formula  symmetry  system  method  remark  result  experimental value
PdTe₂  P3̄m1, No. 164  cell parameters taken from NiTe₂  LDA  -  electronic DOS in a window of about ±0.2 eV centered on the Fermi energy 0.484 states/eV per atom  -
ordered In₀.₂₅Ga₀.₅Al₀.₂₅Te  P3m1, No. 156  -  vdW-DF-cx  -  volume per atom 31 A^3/atom  -
Al₂Cu  C2/m, No. 12  -  PBE  doubtful: it includes the strain energy of another functional's geometry  formation enthalpy -0.1 eV/atom  Al2Cu (θ, I4/mcm): formation enthalpy -40.2 kJ/mol, or -0.139 eV/atom
ordered SnS₀.₅Se₀.₂₅Te₀.₂₅  Pm, No. 6  +1% (100) biaxial strain, out-of-plane dimension fixed  rev-vdW-DF2  -  avg. NN distance r_NN 2.716 angstrom; shortest S–neighbor distance in the first coordination shell 2.621 angstrom; maximum distance from S to its first-shell neighbors 2.722 angstrom  -
C₂Si  P3m1, No. 156  -  LDA  -  calculated smallest direct gap 3.057 eV  -
Ru₃Ir₂Co  C2/m, No. 12  -0.5% isotropic strain within the (100) plane  PBEsol  -  maximum distance from Co to its first-shell neighbors 2.667 angstrom; strain along the (100) plane normal 0.284 %  -
ordered In₀.₅Ga₀.₅Sb  P3m1, No. 156  [11̄00] axis strained by +2%, remaining dimensions unchanged  PBE  -  strain energy 2.781 meV/atom; axial stress under uniaxial loading (tensile positive) 1.376 GPa  -
SiCO₄  P2, No. 3  -3.6% isotropic strain within the (010) plane  WC  -  calculated band gap 6.7 eV  -